Simulation summary

According to r²SCAN, Ti4Mn3Rh [Pmmm] has a shear elastic modulus of 70.0 GPa, a Young's modulus E of 178 GPa, a Poisson's ratio (μ) of 0.27, a density ρ of 6.95 g cm⁻³, a bulk modulus under hydrostatic loading of 129 GPa and a universal anisotropic index of 0.33.
According to r²SCAN+rVV10, HgAsP [R3m] has a shear elastic modulus of 15.3 GPa, a Young's modulus E of 39.3 GPa, a Poisson's ratio (μ) of 0.28, a density ρ of 6.85 g cm⁻³, a bulk modulus under hydrostatic loading of 24.5 GPa and a universal anisotropic index of 7.9.
At the r²SCAN level, Sr3BiGaO6 [P2_1/c] shows a shear elastic modulus of 50.3 GPa, a Young's modulus E of 126 GPa, a Poisson's ratio (μ) of 0.25, a density ρ of 6.26 g cm⁻³, a bulk modulus under hydrostatic loading of 81.7 GPa and a universal anisotropic index of 0.20.
According to r²SCAN, YBi3Ru4O14 [R-3m] has a shear elastic modulus of 89.8 GPa, a Young's modulus E of 233 GPa, a Poisson's ratio (μ) of 0.30, a density ρ of 8.20 g cm⁻³, a bulk modulus under hydrostatic loading of 192 GPa and a universal anisotropic index of 0.02.
At the r²SCAN level, V2CoNi [P4/mmm] shows a shear elastic modulus of 85.6 GPa, a Young's modulus E of 227 GPa, a Poisson's ratio (μ) of 0.32, a density ρ of 7.86 g cm⁻³, a bulk modulus under hydrostatic loading of 212 GPa and a universal anisotropic index of 2.3.
According to r²SCAN, bismuth niobate (BiNbO4) [P-1] has a shear elastic modulus of 48.6 GPa, a Young's modulus E of 123 GPa, a Poisson's ratio (μ) of 0.27, a density ρ of 7.36 g cm⁻³, a bulk modulus under hydrostatic loading of 85.4 GPa and a universal anisotropic index of 0.89. Measurements on BiNbO4 (phase not stated) find a density of 7.297 g/cm³ (from XRD lattice parameters).
According to r²SCAN, silver plumbite (Ag2PbO2) [C2/c] has a shear elastic modulus of 16.1 GPa, a Young's modulus E of 43.4 GPa, a Poisson's ratio (μ) of 0.35, a density ρ of 8.55 g cm⁻³, a bulk modulus under hydrostatic loading of 41.4 GPa and a universal anisotropic index of 1.4.
At the r²SCAN level, PtGaF6 [P-1] shows a shear elastic modulus of 29.2 GPa, a Young's modulus E of 71.5 GPa, a Poisson's ratio (μ) of 0.22, a density ρ of 6.38 g cm⁻³, a bulk modulus under hydrostatic loading of 40.6 GPa and a universal anisotropic index of 5.0.
At the r²SCAN level, Cr2NiIr [P4/mmm] shows a shear elastic modulus of 130 GPa, a Young's modulus E of 319 GPa, a Poisson's ratio (μ) of 0.23, a density ρ of 11.7 g cm⁻³, a bulk modulus under hydrostatic loading of 197 GPa and a universal anisotropic index of 0.75.
At the r²SCAN level, Sc3HfSi8 [Pmm2] shows a shear elastic modulus of 82.2 GPa, a Young's modulus E of 194 GPa, a Poisson's ratio (μ) of 0.18, a density ρ of 4.47 g cm⁻³, a bulk modulus under hydrostatic loading of 96.0 GPa and a universal anisotropic index of 0.89.
At the r²SCAN level, BaLa(BO3)2 [R-3] shows a shear elastic modulus of 20.8 GPa, a Young's modulus E of 57.1 GPa, a Poisson's ratio (μ) of 0.37, a density ρ of 4.18 g cm⁻³, a bulk modulus under hydrostatic loading of 71.6 GPa and a universal anisotropic index of 2.3.
According to r²SCAN, Sc2Zr2Ir3 [R-3m] has a shear elastic modulus of 66.0 GPa, a Young's modulus E of 173 GPa, a Poisson's ratio (μ) of 0.31, a density ρ of 10.5 g cm⁻³, a bulk modulus under hydrostatic loading of 153 GPa and a universal anisotropic index of 0.55.
According to r²SCAN, CaRh3Cu2 [P6/mmm] has a shear elastic modulus of 61.4 GPa, a Young's modulus E of 161 GPa, a Poisson's ratio (μ) of 0.31, a density ρ of 8.20 g cm⁻³, a bulk modulus under hydrostatic loading of 145 GPa and a universal anisotropic index of 0.06.
According to r²SCAN, BaSc2Si3O10 [P2_1/m] has a shear elastic modulus of 58.1 GPa, a Young's modulus E of 150 GPa, a Poisson's ratio (μ) of 0.29, a density ρ of 3.93 g cm⁻³, a bulk modulus under hydrostatic loading of 115 GPa and a universal anisotropic index of 0.64.
At the r²SCAN level, SrYAu2Zn2 [P-3m1] shows a shear elastic modulus of 19.4 GPa, a Young's modulus E of 53.0 GPa, a Poisson's ratio (μ) of 0.37, a density ρ of 8.48 g cm⁻³, a bulk modulus under hydrostatic loading of 62.0 GPa and a universal anisotropic index of 0.61.
According to r²SCAN, Y3PSe2 [P-3m1] has a shear elastic modulus of 51.0 GPa, a Young's modulus E of 127 GPa, a Poisson's ratio (μ) of 0.25, a density ρ of 5.34 g cm⁻³, a bulk modulus under hydrostatic loading of 83.9 GPa and a universal anisotropic index of 1.1.
At the r²SCAN level, Zn2Ti3O8 [C2/m] shows a shear elastic modulus of 52.4 GPa, a Young's modulus E of 141 GPa, a Poisson's ratio (μ) of 0.35, a density ρ of 4.63 g cm⁻³, a bulk modulus under hydrostatic loading of 150 GPa and a universal anisotropic index of 3.4. Experiment gives ZnTi1.5O4 (alloy, spinel, Fd-3m) a density of 4.52 g/cm³ (X-ray density).
According to r²SCAN, Ga3O3(AsO4) [R3m] has a shear elastic modulus of 66.2 GPa, a Young's modulus E of 175 GPa, a Poisson's ratio (μ) of 0.32, a density ρ of 5.18 g cm⁻³, a bulk modulus under hydrostatic loading of 159 GPa and a universal anisotropic index of 0.06.
According to r²SCAN+rVV10, Ca(NH3)2Cl2 [Imma] has a shear elastic modulus of 8.3 GPa, a Young's modulus E of 22.0 GPa, a Poisson's ratio (μ) of 0.32, a density ρ of 1.69 g cm⁻³, a bulk modulus under hydrostatic loading of 19.8 GPa and a universal anisotropic index of 0.96.
According to r²SCAN, ZrFe6Ge6 [P6/mmm] has a shear elastic modulus of 89.5 GPa, a Young's modulus E of 223 GPa, a Poisson's ratio (μ) of 0.24, a density ρ of 7.92 g cm⁻³, a bulk modulus under hydrostatic loading of 144 GPa and a universal anisotropic index of 0.20.
At the r²SCAN+rVV10 level, arsenic monoselenide (AsSe) [P-3m1] shows a shear elastic modulus of 25.3 GPa, a Young's modulus E of 62.6 GPa, a Poisson's ratio (μ) of 0.24, a density ρ of 5.55 g cm⁻³, a bulk modulus under hydrostatic loading of 31.2 GPa and a universal anisotropic index of 2.8. Experimentally, AsSe (monoclinic, P21/c) has a density of 4.811 g/cm³. Experimentally, AsSe (amorphous) has a Young's modulus of 12.96 GPa.
At the r²SCAN level, Sr3Mg2In4 [C2/m] shows a shear elastic modulus of 21.1 GPa, a Young's modulus E of 51.9 GPa, a Poisson's ratio (μ) of 0.23, a density ρ of 4.58 g cm⁻³, a bulk modulus under hydrostatic loading of 29.0 GPa and a universal anisotropic index of 1.6.
According to r²SCAN, MgHf3Ru4 [P4/mmm] has a shear elastic modulus of 93.5 GPa, a Young's modulus E of 239 GPa, a Poisson's ratio (μ) of 0.28, a density ρ of 12.2 g cm⁻³, a bulk modulus under hydrostatic loading of 178 GPa and a universal anisotropic index of 0.28.
At the r²SCAN level, ErNiB4 [Pbam] shows a shear elastic modulus of 157 GPa, a Young's modulus E of 378 GPa, a Poisson's ratio (μ) of 0.20, a density ρ of 7.92 g cm⁻³, a bulk modulus under hydrostatic loading of 208 GPa and a universal anisotropic index of 0.35.